First-principles data

Task: estimate the SevenNet-l3i5 (machine-learned potential) result for W3Pt6CoCu2 [Cmmm].
Answer: transverse speed of sound in a polycrystal 2.232 km/s and elastic Debye temperature 304.9 K

Task: estimate the HISS result for tetragonal Al5 As1 N2 P2 [I-4m2].
Answer: transverse speed of sound in a polycrystal 4.758 km/s and elastic Debye temperature 627.5 K

Q: What does PBEsol give for monoclinic Ca1 Mg5 Se6 [C2/m]?
A: The transverse speed of sound in a polycrystal is 3.114 km/s and the elastic Debye temperature is 371.9 K.

Task: estimate the PET-OMat-S (machine-learned potential) result for trigonal Ba2 Ca1 Mg6 Sb6 [P-31m].
Answer: transverse speed of sound in a polycrystal 2.389 km/s and elastic Debye temperature 248.8 K

Q: What does PBEsol give for monoclinic As1 Ga2 In2 N3 [Cm]?
A: The transverse speed of sound in a polycrystal is 2.372 km/s and the elastic Debye temperature is 316.1 K.

Q: What does PBEsol give for monoclinic Bi1 Cl1 I2 Mg3 [Pm]?
A: The transverse speed of sound in a polycrystal is 1.194 km/s and the elastic Debye temperature is 120.5 K.

Q: What does PBEsol give for triclinic Cd3 Hg1 O6 Zn2 [P1]?
A: The transverse speed of sound in a polycrystal is 1.627 km/s and the elastic Debye temperature is 224.7 K.

Q: What does HSE12s give for orthorhombic Hf1 Ni2 Ti1 W2 [Imm2]?
A: The transverse speed of sound in a polycrystal is 2.357 km/s and the elastic Debye temperature is 317.4 K.

Q: What does PET-OMAD-S (machine-learned potential) give for monoclinic Ba3 In4 Sr1 Zn4 [Pm]?
A: The transverse speed of sound in a polycrystal is 1.704 km/s and the elastic Debye temperature is 187.4 K.

Q: What does MACE-MPA-0 (machine-learned potential) give for orthorhombic Au2 Cu1 Pd6 Zn3 [Cmmm]?
A: The transverse speed of sound in a polycrystal is 1.955 km/s and the elastic Debye temperature is 264.7 K.

Task: estimate the PBEsol result for tetragonal As2 Ca1 Ni1 V1 [I-4m2].
Answer: transverse speed of sound in a polycrystal 2.262 km/s and elastic Debye temperature 290.4 K

Q: What does PET-OMat-S (machine-learned potential) give for monoclinic Ca4 Ga2 Ni3 Pt1 [Cm]?
A: The transverse speed of sound in a polycrystal is 2.367 km/s and the elastic Debye temperature is 289.1 K.

Task: estimate the PBEsol result for SnSiS2Se2 [C2].
Answer: transverse speed of sound in a polycrystal 1.699 km/s and elastic Debye temperature 188.4 K

Task: estimate the PET-OMAD-S (machine-learned potential) result for NbV2S3 [R32].
Answer: transverse speed of sound in a polycrystal 4.112 km/s and elastic Debye temperature 569.2 K

Task: estimate the PBEsol result for monoclinic Fe2 Mn2 Pd1 Pt1 [P2/m] (remark: not the ground state).
Answer: transverse speed of sound in a polycrystal 2.514 km/s and elastic Debye temperature 353.6 K

Task: estimate the PET-OMat-S (machine-learned potential) result for Li2YScSe2S2 [P2/m].
Answer: transverse speed of sound in a polycrystal 2.751 km/s and elastic Debye temperature 331.2 K